First-principles data

bcc Mo symmetric tilt Σ9 (221)/[1-10] GB with Sb solute, 1 solute atom per 0.89 nm²
functional: DFT (r2SCAN)
remark: this method missed its lab check
segregation energy at the most stable site, relative to a substitutional site in bulk Mo (negative = favorable segregation): -1.12 eV